First-principles data

At the r2SCAN meta-GGA level, an Os dopant on a Si site in β-Si3N4 (overall spin moment 2 μB when the defect charge is +2, 1 μB when it is +1) (remark: the spin is unsure; one charge would lose its carrier to a band; such values missed their lab check) shows an effective harmonic phonon energy of the q = +2 potential energy curve in the +2/+1 configuration coordinate diagram of 61 meV, a Franck–Condon energy EFC in final charge state +1, from the ground-state geometry of initial charge state +2 of 0.50 eV, a Huang–Rhys factor for lattice relaxation after the charge-state change +2 → +1, evaluated in charge state +1 of 6.0, an effective harmonic phonon energy of the q = +1 potential energy curve in the +2/+1 configuration coordinate diagram of 65 meV and an emission linewidth at 0 K for electron capture by the +2 charge state of 0.51 eV.
At the r2SCAN+rVV10 with HSE06 band edges level, an As dopant on a Mo site in 2H-MoSe2 (remark: this method missed its lab check) shows an ε(0/-1) − Ev of 0.61 eV and an Ec − ε(0/-1) of 0.78 eV.
According to ωB97M-V//r2SCAN+rVV10, the reaction Hf* + 4 F* + CH4(g) → Hf vacancy + HfF3(CH3)(g) + HF(g) at a top Hf atom (originally bonded to 5 F and 1 O) on F-covered amorphous HfO2 (6.7 F atoms/nm²) (lateral cell area of 1.19 nm²) (remark: r2SCAN+rVV10 missed its lab check on which materials etch; one patch of a glass that a learned potential made; the surface is metastable, as it has a lower form) has an overall reaction energy, normalized per atom removed of 6.69 eV.
At the transition-state theory on ωB97M(2)//PBE0-D3(BJ) level, the gas-phase reaction Ru(acac)3 + H2O → Ru(OH)(acac)2 + Hacac (acac: acetylacetonato) (remark: not checked against measurements; the saddle lies below the separated products; the barrier from the reactants' complex may be much higher) shows a log10 of the rate per molecule in s⁻¹ at a co-reactant partial pressure of 100 Pa and 200 °C of -8.2, a log10 of the rate per molecule in s⁻¹ at a co-reactant partial pressure of 100 Pa and 300 °C of -6.3 and a log10 of the rate per molecule in s⁻¹ at a co-reactant partial pressure of 100 Pa and 400 °C of -5.0.
At the r2SCAN on r2SCAN+rVV10 geometries level, a Ti atom (bonded to 4 Br, and to O of the surface) of intact adsorbed TiBr4 on α-cristobalite SiO2(101) surface with 4.9 single silanol groups per nm² (θ = 0.61 nm⁻²) shows a ground-state partial charge on Ti from Bader analysis of 1.90 e, a Q_Bader of Ti (final state, incl. core-hole charge) of 1.61 e and a Bader electrons gained by the adsorbate upon core-hole creation (overestimates the charge transfer) of 0.12.
According to DFT-LDA, Si-doped monoclinic HfO2 (P21/c) with 12.5% of cation sites substituted (zero stress, one Hf28Si4O64 special quasirandom structure (SQS)) (remark: the monoclinic phase is strongly distorted) has a mean static dielectric constant at fixed strain of 17.9, a minimum principal value of the static relative permittivity tensor at fixed strain of 15.1, an intermediate principal static κ at fixed strain of 18.5 and a largest principal static εr at constant strain of 20.2.
According to r2SCAN+rVV10, the reaction Zn(C2H5)2(g) → ZnC2H5* + C2H5* (dissociative adsorption; ZnC2H5 goes to the P atom and C2H5 to the In atom) at two bonded surface atoms (bare In and bare P) on clean InP(111)A-2×2 (1.80 nm² cell) has a d(Zn–P) at the TS (bond formed) of 2.52 Å, a d(C–In) at the TS (bond formed) of 2.93 Å, a R(Zn-C) in the transition-state geometry, bond broken of 2.05 Å and a lower limit of the transition-state imaginary frequency of 31 cm⁻¹.
According to transition-state theory with Eckart tunneling on r2SCAN-D4//ωB97X-D3(BJ), the reaction of Al(CH3)3 with SiHCl3 to form Al(SiCl3)(CH3)2 and CH4 in the gas phase (remark: not checked against measurements) has a log10 of the bimolecular rate constant in cm³/(molecule·s) at 100 °C (high-pressure limit) of -26.9, a log10 of the bimolecular rate constant in cm³/(molecule·s) at 200 °C (high-pressure limit) of -24.4, a log10 of the bimolecular rate constant in cm³/(molecule·s) at 300 °C (high-pressure limit) of -22.7 and a log10 of the bimolecular rate constant in cm³/(molecule·s) at 400 °C (high-pressure limit) of -21.4.
According to detailed balance with unit sticking on optB88-vdW//rev-vdW-DF2, CH2CNH adsorbed on Si-terminated IrSi(011) (axes b < a < c) (remark: the same calculation in rev-vdW-DF2 missed its lab check on binding energies) has a log10(k_des/s⁻¹) at 200 °C of -5.3, a log10(k_des/s⁻¹) at 300 °C of -1.1 and a log10(k_des/s⁻¹) at 400 °C of 1.8.
According to rev-vdW-DF2, the band of the bend of SiH bonded to three Si (2 modes per cell) at the reacting site before the step N-H* + SiMe3(NMe2) → N-SiMe3* + HNMe2 on Si(100)-(2×1), with one NH2 and one H on each dimer, and every NH2 on the same side of the row (1.2 nm² cell) has an ω_harm (intensity-weighted mean) of 591 cm⁻¹.
According to DFT (PBEsol), N segregated interstitially to the Σ9 (114)[1-10] STGB in bcc Mo (areal density of 1 N per 0.21 nm² of interface, extension normal to the interface at 0 K, in-plane cell vectors frozen, 36-site bicrystal, minimum width 4.5 Å, interfaces 14 Å apart, strain relative to the N-free bicrystal length, tensile stress positive) has a normal stress at 0% strain of -3.8 GPa, a normal stress at 3% strain of 8.6 GPa, a normal stress at 6% strain of 18.3 GPa, a normal stress at 9% strain of 25.6 GPa, a normal stress at 10.5% strain of 28.5 GPa and a normal stress at 11.25% strain of 29.7 GPa.
According to r2SCAN+rVV10, an unsupported (100) nanosheet comprising 4 cationic layers of orthorhombic Pca21-ZrO2 (polar c axis, 2 O replaced with F (2 F per O) on each face of a 26 Å² surface cell) (remark: not checked against measurements) has a longitudinal surface stress along the 5.06 Å edge of the surface cell (negative if compressive) of 0.40 N/m, a surface stress f⊥ (perpendicular to the 5.06 Å cell edge, positive for tension) of -0.45 N/m and an absolute shear surface stress along the 5.06 Å lattice vector of 0.75 N/m.
According to r2SCAN+rVV10 on r2SCAN geometries, an interstitial Al atom in amorphous hydrogenated silicon carbonitride, a-SiCN:H, containing 39 at.% H (charge +2, Fermi level at the gap centre, ⟨lowest-energy site⟩ averaged over the simulation cells) (remark: not checked against measurements; the glass is a bond-switching model; charge or spin leaves the guest in some cells; the glass settled further in some cells) has a formation energy with μ_Al = E(bulk Al) of 2.72 eV and a solution energy relative to a free Al atom of -1.01 eV.
At the transition-state theory on optB88-vdW//r2SCAN+rVV10 level, the reaction O-H* + WF6 → O-WF5* + HF at a full inhibitor layer of acetic acid (bound by AcOH + OH* → C2H3O2* + H2O; 5.4 per nm²), less one molecule per cell, on a-Al2O3 with an OH site density of 7.2 sites/nm² (1.11 nm² slab cell, gas phase at 10 Pa) (remark: not checked against measurements; one patch of a glass that a learned potential made; the reference layer relaxed to a lower form; the slab has a lower form; with estimated vibrations) shows a log10 of the net rate per site in s⁻¹ at 250 °C, ignoring competing reactions of -11.5, a log10 of the net rate per site in s⁻¹ at 400 °C, ignoring competing reactions of -9.1 and a log10 of the net rate per site in s⁻¹ at 550 °C, ignoring competing reactions of -7.6.
At the DFT (PBEsol) level, the GaN(10-10)-supported Rh_3 cluster (bare support) (adsorption only, no surface reaction) (remark: the same calculation in r2SCAN+rVV10 missed its lab check; the heaped form may be barely stable, or a saddle) shows an energy of the heaped or upright form less the flat-lying form of 1.66 eV.
According to r2SCAN molecular dynamics, one impact of a neutral 25 eV F atom on bare Cu(111) slab (impact along the surface normal, target point offset 0.1 Å from the highest Cu, initial lateral distances 0.10 Å to top Cu and 1.36 Å to subsurface Cu (2.1 Å deep), substrate temperature 0 K, depths referenced to the highest host atom, positive inward) (remark: the pseudopotentials make the closest collision's repulsion too low; one trajectory, not a mean) has a net potential-energy increase ΔEp after 0.5 fs of -1.91 eV, a net potential-energy increase ΔEp after 4.3 fs of -3.15 eV, a net potential-energy increase ΔEp after 8 fs of -2.46 eV, a net potential-energy increase ΔEp after 12.5 fs of 18.70 eV, a net potential-energy increase ΔEp after 15 fs of 2.90 eV and a net potential-energy increase ΔEp after 21.7 fs of -0.82 eV.
According to ωB97M-V//ωB97X-D3(BJ), the dissociative attachment process e + FeH2(CO)4 → H + FeH(CO)4⁻ in the gas phase (remark: not checked against measurements; far from the other functionals; the double hybrid and the other functionals disagree) has a thermochemical threshold at 0 K of 0.54 eV.
At the r2SCAN+rVV10 level, wz-Al0.67Sc0.33N with a cation-site Gd concentration of 8.33% (0 GPa, one Al28Sc16Gd4N48 quasirandom supercell, lowest of the unconstrained ferroelectric switching paths found, 48 formula units) (remark: 4f levels left out) shows a transition-state volume per cation of 24.26 Å³, a lattice parameter ratio c/a of the transition-state structure of 1.473 and a calculated VBM–CBM gap (at the transition state) of 2.68 eV.
According to PBEsol on rescaled r2SCAN geometries (VASP), Mo on Sc's site at the coherent twin boundary on (111) in ScAl3 (Pm-3m, no. 221) (mirror-related twin domains) (remark: not checked against measurements; the reference site may not be converged) has an E_seg at the site nearest the fault plane, negative for binding of 0.018 eV and a ΔE_seg (most favorable site near the fault, negative = segregation favored) of -0.107 eV.
At the HSE06 on r2SCAN+rVV10 geometries level, Y substituting for Hf at the 180° domain wall on (010) in ferroelectric orthorhombic (Pca2_1) Hf0.5Zr0.5O2 (tetragonal displacement pattern kept, in-register polar layers, alternating cation planes normal to c, defect charge state -1, fractional position (0, 0, 0) in the nonpolar parent structure, one defect for every 53 Å² of wall) (remark: not checked against measurements; the wall is held partway through a step, so it depends on the defects' spacing; uncorrected for its images' field, which can attract the wall) shows a trapping energy of the defect at the domain wall, positive if attractive of 0.081 eV.
According to r2SCAN on r2SCAN+rVV10 geometries, a C atom (bonded to 3 H and C; 4.0 Å above the adsorbate-free surface's top heavy atom) of intact adsorbed Si(OEt)4 on bare RuAl (110) substrate (θ = 1.00 nm⁻²) (remark: at best metastable, as a reacted form is lower; the hole is probably overscreened in this small cell; a charge-transfer final state, so the main line may lie higher) has a Q_Bader of C (final state, incl. core-hole charge) of -1.09 e and a Bader electrons gained by the adsorbate upon core-hole creation (overestimates the charge transfer) of 0.49.
At the PBEsol ΔSCF on r2SCAN+rVV10 geometries level, a C atom (bonded to 2 H, C and Al; C-C 1.53 Å, C-Al 1.96 Å) of intact adsorbed AlEt3 on bare non-crystalline InGaZnO4 (θ = 0.86 nm⁻²) (remark: not checked against measurements; one small patch, and a learned potential made the glass; at best metastable, as a reacted form is lower) shows a XPS chemical shift of C 1s with respect to C bound to 2 H, C and Al in gaseous triethylaluminium of -0.33 eV.
At the r2SCAN-D4//ωB97X-D3(BJ) level, the gas-phase dissociative ionization e⁻ + CuCp(CO) → Cu(CO)⁺ + Cp + 2 e⁻ (remark: not checked against measurements) shows a thermochemical threshold at 0 K of 10.96 eV.
At the rev-vdW-DF2 level, atomic sulfur incorporated interstitially just below the (111)-oriented Al surface (S: 2.0 at./nm², strongest-binding site ≤ 2.15 Å deep) (remark: a host atom moved far off its site) shows a S vibrational frequency (lowest of three modes, frozen lattice) of 207 cm⁻¹, a middle of the three vibrational frequencies of S (host atoms fixed) of 216 cm⁻¹ and a highest of the three S normal-mode frequencies in a rigid host of 302 cm⁻¹.